First-principles data

With r2SCAN, we obtain for Mg₄IrPtSi₂ (#187) a phonon contribution to the basal-plane electrical resistivity at 300 K of 5.624 μΩ·cm, an EPC constant λ of 0.175 and an electronic MFP λe (T = 300 K) of 26.23 nm.
Calculations on SrTiIr (P4/nmm) with PBEsol yield a phonon contribution to the basal-plane electrical resistivity at 300 K of 52.27 μΩ·cm, a 300 K lattice-scattering resistivity along c of 303.9 μΩ·cm, an EPC constant λ of 0.396 and an electronic MFP λe (T = 300 K) of 3.143 nm.
Calculations on CaAl₂SiSn (#156) (in the unit cell of SrAl₂SiSn) with r2SCAN (remark: doubtful) yield a phonon contribution to the basal-plane electrical resistivity at 300 K of 68.95 μΩ·cm, a 300 K lattice-scattering resistivity along c of 336.7 μΩ·cm, an EPC constant λ of 0.331 and an electronic MFP λe (T = 300 K) of 6.818 nm.
Calculations on TiTaZn₄ (#123) with r2SCAN yield a phonon contribution to the basal-plane electrical resistivity at 300 K of 9.839 μΩ·cm, a 300 K lattice-scattering resistivity along c of 25.38 μΩ·cm, an EPC constant λ of 0.252 and an electronic MFP λe (T = 300 K) of 12.44 nm.
With PBEsol, we obtain for AuAg₃ (#194) a phonon contribution to the basal-plane electrical resistivity at 300 K of 3.018 μΩ·cm, a 300 K lattice-scattering resistivity along c of 2.547 μΩ·cm, an EPC constant λ of 0.167 and an electronic MFP λe (T = 300 K) of 35.44 nm.
With r2SCAN, we obtain for PdZn₃ (#194) a phonon contribution to the basal-plane electrical resistivity at 300 K of 8.569 μΩ·cm, a 300 K lattice-scattering resistivity along c of 6.083 μΩ·cm, an EPC constant λ of 0.422 and an electronic MFP λe (T = 300 K) of 12.14 nm.
With r2SCAN, we obtain for SrAgLiSi₂ (#119) a phonon contribution to the basal-plane electrical resistivity at 300 K of 18.95 μΩ·cm, a 300 K lattice-scattering resistivity along c of 13.03 μΩ·cm, an EPC constant λ of 0.324 and an electronic MFP λe (T = 300 K) of 10.23 nm.
Calculations on Sr₂Ca (#166) with PBEsol yield a phonon contribution to the basal-plane electrical resistivity at 300 K of 30.47 μΩ·cm, a 300 K lattice-scattering resistivity along c of 30.48 μΩ·cm, an EPC constant λ of 0.210 and an electronic MFP λe (T = 300 K) of 9.745 nm.
With r2SCAN, we obtain for HfNi₂Cu (#139) a phonon contribution to the basal-plane electrical resistivity at 300 K of 13.19 μΩ·cm, a 300 K lattice-scattering resistivity along c of 9.867 μΩ·cm, an EPC constant λ of 0.202 and an electronic MFP λe (T = 300 K) of 11.63 nm.
With PBEsol, we obtain for LaPtAl₃ (#107) (in the unit cell of SrPtAl₃) a phonon contribution to the basal-plane electrical resistivity at 300 K of 26.42 μΩ·cm, a 300 K lattice-scattering resistivity along c of 38.00 μΩ·cm, an EPC constant λ of 0.472 and an electronic MFP λe (T = 300 K) of 6.031 nm.
Calculations on Ti₃Ru₂In₃ (#189) with r2SCAN yield a phonon contribution to the basal-plane electrical resistivity at 300 K of 98.02 μΩ·cm, a 300 K lattice-scattering resistivity along c of 53.27 μΩ·cm, an EPC constant λ of 0.761 and an electronic MFP λe (T = 300 K) of 2.470 nm.
With PBEsol, we obtain for bcc elemental tantalum (+2% axial strain along [001] at fixed cross-section) a phonon contribution to the basal-plane electrical resistivity at 300 K of 13.54 μΩ·cm, a 300 K lattice-scattering resistivity along c of 14.09 μΩ·cm, an EPC constant λ of 0.985 and an electronic MFP λe (T = 300 K) of 3.421 nm. Measurements on unstrained Ta (Im-3m) find a resistivity of 13.5 μΩ cm (298 K) and an electron–phonon coupling constant of 0.7 (tunnelling). Measurements on unstrained Ta (body-centered cubic, Im-3m) find a resistivity of 13.5 μΩ cm (293 K).